Q: What does r²SCAN on HSE06 geometries give for the B-Zn pair (B_Ga–Zn_Ga) in GaN (charge 0, spin 1/2, about C1 symmetry, nucleus: Ga with 4 N at 1.89 to 1.95 Å, 1.94 Å from the atom with the most spin) (remark: the isotropic part lacks core polarization; in a test radical the isotropic part was over 25% off the all-electron value)?
A: The isotropic ⁶⁹Ga hyperfine coupling a is -99.6 MHz and the axial ⁶⁹Ga hyperfine coupling b (A∥ = a + 2b) is 1.51 MHz.

Q: What does HSE06 give for Ga-site Hg (Hg_Ga) in beta-Ga2O3 (charge 0, spin 1/2, on the Ga site with 6 O at a mean 2.00 Å, about C1 symmetry, nucleus: Ga with 4 O at 1.83 to 1.85 Å, 3.32 Å from the atom with the most spin) (remark: the isotropic part lacks core polarization)?
A: The isotropic ⁶⁹Ga hyperfine coupling a is -28.3 MHz and the axial ⁶⁹Ga hyperfine coupling b (A∥ = a + 2b) is 1.54 MHz.

Task: estimate the DD-PBE0 on HSE06 geometries result for the Ga-vacancy pair (Ga_As–V_As) in GaAs (charge 0, spin 1/2, about C1 symmetry, nucleus: Ga with 3 As at 2.43 to 2.51 Å and 1 Ga at 2.48 Å, 2.48 Å from the atom with the most spin) (remark: the isotropic part lacks core polarization).
Answer: isotropic ⁶⁹Ga hyperfine coupling a 437 MHz and axial ⁶⁹Ga hyperfine coupling b (A∥ = a + 2b) 34.8 MHz